Calculated properties

trigonal Ba1 Ca1 Sn2 Zn2 (11-20) (No. 164), 4.7 Å thick layer by PET-MAD-S 1.6 (machine-learned potential) -> γ_surf 0.75 J m-2